Calculated properties

compound & system & method & remark & result \\
\hline
V_O + 2 H near the amorphous SiO2/amorphous InGaZnO4 interface, model 2 & a-SiO2 side of interface 1, d = 1.7 Å & r²SCAN & one site in one model; a metastable level in HSE06; the passivant doesn't stay bonded at the defect; includes a wider rearrangement of the stack; its depth differs with its charge; the same calculation in HSE06 missed its lab check & transition level above valence band of amorphous InGaZnO4 (+2/0) 1.20 eV \\
near-interfacial V_O in an amorphous Al2O3/InGaZnO4 bilayer, both layers amorphous & layer: amorphous Al2O3, distance from interface 1: 5.1 Å, bonded atoms: 4 Al & r²SCAN & one site in one model; one charge is only metastable; a nearby site is lower; a lower state of another sort isn't counted; a lower structure may be missing; the same calculation in HSE06 missed its lab check & transition level above valence band of amorphous InGaZnO4 (+2/+1) 2.64 eV; transition level above valence band of amorphous InGaZnO4 (+2/0) 2.57 eV \\